Ge2Ga2Te5 (P-3m1), -0.8% biaxial strain in the (0001) plane
functional: rev-vdW-DF2
calculated band gap: 0.0 eV

Pd3TeSe5 (P31m)
functional: PBEsol
atomic volume: 20 Å³ per atom